HSE12s predicts that a film, in (001) orientation, of cesium gold telluride CsAuTe (about 14 Å thick, with rubidium in place of the outermost cesium) has a computed min. direct gap of 1.803 eV.
HSE06 predicts that Y2Pd6In [P-3m1] has a volume of 18.9 Å³ per atom.
vdW-DF3-opt1 gives the (101) surface of W2Mo5 [I4/mmm] (9.3 Å film) (remark: doubtful: it includes the strain energy of another functional's geometry) a specific surface energy of 3.73 J m-2.
r2SCAN predicts that a neutral missing magnesium atom (VMg) (next to 2 Cu, 1 Ir, 5 La and 4 Mg) in Mg4La2IrCu intermetallic [Amm2] (periodic cell with 24 atoms) has a mean density of states in a window of roughly ±0.4 eV centred on E_F of 0.603 states/eV per atom.
r2SCAN+rVV10 gives the (11-20) facet of lanthanum iron tin oxide La2FeSnO6 [R-3] (5.8 Å thick layer) (remark: not the ground state) an E_vac − E_VBM of 4.58 eV.
r2SCAN predicts that the (001) facet of Ti6Ru5Ir intermetallic [Immm] (6.5 Å thick layer) has a nearest-neighbor distance averaged over all atoms of 2.607 Å, a slab thickness d between the centres of the outermost atoms of 4.388 Å and a shortest interatomic distance of 2.551 Å.
r2SCAN predicts that a neutral Ca vacancy (site 2 of 2) in Ca2MnSnSe4 [P2/m] (32-atom cell) (remark: doubtful) has a cell spin magnetic moment of 18 Bohr magnetons.
AM05 gives a neutral Mo vacancy in α-MoB2 [P6/mmm] (24-atom cell) (remark: doubtful: the average over energy may be far from the value at the Fermi level itself, and can even change the other way) a mean density of states in a window of roughly ±0.4 eV centred on E_F of 0.457 states/eV per atom.
PET-OMat-S (machine-learned potential) predicts that the (100) facet of TaNi2Al5 intermetallic [I4/mmm] (9.8 Å thick layer) has a specific surface energy of 1.73 J m-2.
PBEsol predicts that a gallium atom occupying a palladium lattice site (GaPd) in Pd3In7 intermetallic [Im-3m] (site fraction 1/12) has a mean density of states in a window of roughly ±0.4 eV centred on E_F of 0.239 states/eV per atom.
PBEsol gives a neutral missing strontium atom (VSr) in SrMg2In6 intermetallic [Immm] (36-atom supercell, referenced to the pure elements) an E_form of 2.28 eV.
LDA gives the (311) facet of L12 TaIr3 [Pm-3m] (7.0 Å thick layer) an electron work function of 4.49 eV.
r2SCAN predicts that inverse Heusler Mn2CoAl has a max. atomic spin moment m_s of 3.462 Bohr magnetons.
PBEsol predicts that a neutral missing phosphorus atom (VP) in MgCuPI [Pmm2] (32-atom supercell, referenced to the pure elements) has an E_form of 0.28 eV.
HSE06 gives MgCd4Zn3S8 [P3m1] a computed widest gap in the density of states around E_F of 2.387 eV and a computed occupied-unoccupied gap of 2.387 eV.
PET-MAD-S 1.6 (machine-learned potential) predicts that Au7Cd2Ag [Cm] has a G_Hill of 20.92 GPa, a VRH Young's modulus of 58.93 GPa, a maximum zone-centre phonon frequency ω_max of the modelled cell of 137.7 1/cm, an E_mix (ref. Au7Ag3 and Au7Cd3, both C2/m) of -12.80 meV atom⁻¹, an isotropic Poisson ratio (VRH) of 0.408 and a speed of sound (longitudinal, polycrystalline) of 2.933 km/s.
HSE06 predicts that CaTaNbRu3 intermetallic [I4/mmm] has a speed of sound (shear waves, polycrystal) of 3.030 km/s and a Debye temperature (elastic) of 388.7 K.
PET-OMAD-S (machine-learned potential) gives a niobium atom occupying a tantalum lattice site (NbTa) (next to 10 Co and 2 Rh) in Ta3RhCo8 intermetallic [P2/m] (site fraction 1/6) a ΔE_sub of 0.31 eV.
HSE06 gives a nitrogen atom occupying a phosphorus lattice site (NP) (site 3 of 3) in In5GaP3As3 [Pmm2] (site fraction 1/6) a ΔE_sub of 1.71 eV.
PBEsol predicts that a copper atom occupying a nickel lattice site (CuNi) in MgTiNi4 intermetallic [F-43m] (site fraction 1/16) has a ΔE_sub of 0.45 eV.
HSE06 predicts that neutral sulfur on the molybdenum site (SMo) (site 2 of 3) in ordered MoS0.5Te1.5 [P-6m2] (periodic cell with 36 atoms) has a computed occupied-unoccupied gap of 0.000 eV.
r2SCAN+rVV10 gives TiCr2 [Fd-3m] a mean density of states in a window of roughly ±0.4 eV centred on E_F of 0.597 states/eV per atom.
MACE-MPA-0 (machine-learned potential) predicts that Ti3Mn4Cr intermetallic [Im-3m] has a B_0 of 189 GPa.
r2SCAN predicts that a neutral missing copper atom (VCu) in TiRhCuSn intermetallic [F-43m] (periodic cell with 32 atoms) has an average nearest-neighbor outward relaxation at the defect site of -0.059 Å and a max. displacement of host atoms of 0.066 Å.